Calculated properties

pseudomorphic Al on TiN(111), θ_O = 1 ML on the sites of the next N plane
functional: rev-vdW-DF2
remark: the same calculation in r2SCAN+rVV10 missed its lab check on wetting; an idealized termination
layer 1 addition energy per atom, relative to the equilibrium bulk metal (negative: wets): -0.20 eV
differential formation energy per atom of monolayer 2 (reference: unstrained bulk metal): 0.24 eV
differential formation energy per atom of monolayer 3 (reference: unstrained bulk metal): 0.00 eV
excess surface energy of the monolayer-covered substrate over the bare substrate, bulk-metal reference: -0.41 J m⁻²
Eb(1 ML) = (E_slab + N E_atom − EML/slab)/N: 3.54 eV